{"formula": "GaRuFeMn", "sg": "Cm, No. 8", "xc": "r2SCAN", "theoretical band gap [eV]": 0.00}
{"formula": "AlGaNi2Fe2Mn2", "sg": "P-4m2, No. 115", "xc": "r2SCAN", "average QTAIM atomic volume of Mn [Å³]": 11.0, "average QTAIM atomic volume of Fe [Å³]": 13.5, "average QTAIM atomic volume of Ni [Å³]": 14.0, "average QTAIM atomic volume of Ga [Å³]": 12.6, "average QTAIM atomic volume of Al [Å³]": 6.5}
{"formula": "La4SiSbS2", "sg": "P2/m, No. 10", "xc": "r2SCAN+rVV10", "V_zz(Si) [×10²¹ V/m²]": 0.28, "silicon electric field gradient (EFG) asymmetry parameter": 0.49, "V_zz(Sb) [×10²¹ V/m²]": 2.19, "antimony electric field gradient (EFG) asymmetry parameter": 0.77, "magnitude of the Sb quadrupole coupling constant [MHz]": 28.8, "highest pure quadrupole resonance frequency of antimony [MHz]": 7.90}
{"formula": "InPt2Np2", "sg": "P4/mbm, No. 127", "xc": "r2SCAN", "formation enthalpy [eV per atom]": -0.97}